First-principles data

Within TASK on r2SCAN geometries, Ge-site-doped SiGe (F-43m) with 2.2×10²⁰ C atoms per cm³ (0.926% of that sublattice) (atomically ordered alloy, neutral dopants on a regular lattice, r2SCAN cell of the dopant-free crystal, SOC off) (remark: not checked against measurements) is found to have a number of itinerant carriers in the host bands per dopant of 0.00. An H atom (neighbours Zn at 1.86 Å (which has 4 O), Ga at 1.94 Å (4 O), Ga at 2.19 Å (4 O); nearest O at 2.13 and 2.16 Å) with the most spin in its sphere at interstitial H (charge 0; as H on metal; nearest metals Zn at 1.9 Å, Ga at 1.9 Å, Ga at 2.2 Å, Ga at 2.9 Å and Zn at 2.9 Å) in a-GaZnO (Ga:Zn = 5:1) was studied in DFT (r2SCAN) (remark: a learned potential made the glass; this form is never the stable one in HSE06), where its s-orbital spin population in the atom's PAW sphere equals 0.273 electrons. Within HSE06-D3//r2SCAN+rVV10, SOCl<sub>2</sub>(ads) on bare monoclinic-phase ZrO<sub>2</sub>(-111) (coverage 0.75 per nm², reacted: split into SOCl (on O and Zr) and Cl (on Zr), 1 S-Cl bond opened) (remark: not checked against measurements; other products may be lower) is found to have an adsorption energy of the reacted state relative to the gas-phase molecule (negative if exothermic) of -3.29 eV. Within BEEF-vdW on rescaled rev-vdW-DF2 geometries, a substitutional F atom in the topmost atomic layer of the stepped Mo(321) surface (optimized geometry has F off its nominal site) (remark: the same calculation in rev-vdW-DF2 missed its lab check on pure metals; metastable, as the impurity lies lower away from the site) is found to have a ΔE for host + HF(g) → host with F replacing one Mo + ½ H<sub>2</sub>(g) + Mo(s) of -1.30 eV and a ΔE<sub>seg</sub> (this site minus the equivalent site at 4.0 Å depth) of -5.12 eV. WCoP [Pnma] (r2SCAN structure, axes b < a < c) was studied in DFT-PBEsol, where its G/A (ballistic) across (001) equals 0.367 ×10¹⁵ S/m², its G/A (ballistic) across (100) equals 0.224 ×10¹⁵ S/m², its G/A (ballistic) across (010) equals 0.456 ×10¹⁵ S/m², its G/A (ballistic) across (110) equals 0.396 ×10¹⁵ S/m², its G/A (ballistic) across (101) equals 0.313 ×10¹⁵ S/m² and its G/A (ballistic) across (011) equals 0.432 ×10¹⁵ S/m². An O atom (in CH2O; bonded to C, and to Si of the surface; accepting an H bond from N) of reacted HCHO (turned into CH4NO (with NH2 from the slab, on Si)) on β-Si3N4(0001) with 6.0 NH2 and 6.0 NH per nm² (coverage 0.67 per nm²) was studied in r2SCAN ΔSCF on r2SCAN+rVV10 geometries (remark: not checked against measurements; other products may be lower), where its O 1s core-electron binding energy shift (ΔCEBE) relative to O bound to C in an isolated HCHO molecule equals -3.87 eV, its O 1s CLS in the initial-state approximation, relative to O bonded to C in isolated HCHO molecules equals -1.66 eV and its screening contribution to the O 1s binding energy shift with respect to O bound to C in gaseous HCHO equals -2.21 eV. A Zn atom (bonded to 4 O; 2.60 Å from the defect) at interstitial H (charge +1; as a hydroxyl; nearest metals Zn at 2.3 Å, In at 2.5 Å, Zn at 2.6 Å, In at 2.6 Å and In at 2.8 Å) in amorphous In-Ga-Zn-O (In:Ga:Zn = 2:2:1) was studied in DFT (r2SCAN) (remark: such values missed their lab check; a learned potential made the glass), where its nuclear quadrupole coupling constant C_Q of ⁶⁷Zn equals 28.0 MHz and its asymmetry parameter of the nuclear quadrupole interaction equals 0.62. Within r2SCAN-D4//ωB97X-D3(BJ), the gas-phase dissociative electron attachment e⁻ + BFI → BF + I⁻ (remark: not checked against measurements) is found to have a 0 K thermochemical limit for the reaction of -1.26 eV. Within RPBE//rev-vdW-DF2, CH<sub>3</sub>N* dissociation to CH<sub>3</sub>* + N* on Si-terminated PtSi(011) (cell axes ordered b < a < c) (remark: the surface itself rearranges) is found to have an activation energy (E<sub>a</sub>) relative to the adsorbed reactant state of 2.37 eV. Within HSE06 on r2SCAN+rVV10 geometries, the 180° DW on (11-20) in wurtzite-type Al<sub>0.917</sub>Mg<sub>0.042</sub>Ti<sub>0.042</sub>N (armchair-type inversion domain boundary, one disorder realization with 240 sites) (remark: not checked against measurements) is found to have a σ<sub>DW</sub> of 268 mJ/m² and an average activation energy per unit wall area for moving a flat domain wall by one step of 286 mJ/m². Within DFT (r2SCAN), F<sub>O</sub> in tetragonal hafnium silicate [I4<sub>1</sub>/amd] (most favourable atomic arrangement for each defect charge) (remark: not checked against measurements) is found to have a lowest principal value of the defect elastic dipole, q = +1, Fermi energy at the valence-band maximum (expansion positive) of -1.3 eV, an intermediate principal double-force moment of the defect (elastic dipole, positive = expansive), charge +1, Fermi level at the top of the valence band of 1.1 eV and a maximum eigenvalue of the elastic dipole tensor P<sub>ij</sub> for q = +1 and E<sub>F</sub> = E<sub>VBM</sub> (positive = expansive) of 4.7 eV. the gas-phase dissociative ionization e⁻ + GaMe(iBu) → GaMe⁺ + iBu + 2 e⁻ was studied in CCSD(T)//ωB97X-D3(BJ) (remark: not checked against measurements), where its 0 K thermochemical limit for the reaction equals 9.16 eV. The V<sub>In</sub>–N<sub>O</sub> pair in monoclinic IGZO [P2/m] (Ga and Zn ordered in rows, charge +2, on the In site with 6 O at 2.15 to 2.21 Å and the O site with 1 Ga at 1.94 Å and 3 In at 2.21 to 2.23 Å, atom: In with 6 O at 2.10 to 2.45 Å, 2.3 Å from the defect) was studied in PBEsol ΔSCF on r2SCAN geometries (remark: such values missed their lab check, which had only other elements), where its In 3d binding energy shift with respect to the corresponding site in the pristine bulk equals 1.13 eV and its In 3d core-level binding energy shift relative to the average over In sites in the perfect crystal equals 1.11 eV. tetragonal LaPd<sub>2</sub>Ga<sub>2</sub> [P4/nmm] (crystal structure from r2SCAN) was studied in r2SCAN + spin-orbit coupling + Boltzmann transport with a constant relaxation time (remark: the same calculation in r2SCAN missed its lab check on Hall coefficients for a constant mean free path; a lower, magnetic state may exist; the mean Hall coefficient's sign depends on the scattering that is assumed; so anisotropic that a polycrystal's value can lie far from the mean), where its weak-field ordinary Hall coefficient at 295 K with the magnetic field along the a axis equals -0.070 ×10⁻¹⁰ m³/C, its low-field ordinary Hall coefficient R<sub>H</sub> at 295 K for B ∥ c equals 1.13 ×10⁻¹⁰ m³/C and its directional mean of the ordinary Hall coefficient for ω<sub>cτ</sub> ≪ 1 at 295 K (R<sub>H</sub> < 0 for electrons) equals 0.331 ×10⁻¹⁰ m³/C. Within DFT-PBEsol, polar orthorhombic ZrO<sub>2</sub> (space group 29) with cation-site Ca at 6.25% and compensating O vacancies on 3.12% of the O sublattice (zero stress, single Zr<sub>30</sub>Ca<sub>2</sub>O<sub>62</sub> SQS, single domain, axis 1 ∥ long axis, axis 3 ∥ P (fluorite reference)) (remark: not checked against measurements; the polar phase is strongly distorted) is found to have a stiffness coefficient C11 of 316 GPa, a stiffness coefficient C22 of 395 GPa, a stiffness coefficient C33 of 390 GPa, a stiffness coefficient C23 of 133 GPa, a stiffness coefficient C13 of 108 GPa and a stiffness coefficient C12 of 129 GPa. Within HSE06-D3(BJ)//r2SCAN+rVV10, the reaction Ga* + CH3SH(g) → Ga(SCH3)* + H* (on O) at a top Ga atom (originally bonded to 3 O) on bare β-Ga2O3(010) (1.37 nm² cell) (remark: not checked against measurements; the surface is metastable, as it has a lower form) is found to have a ΔE of ligand uptake of -3.41 eV.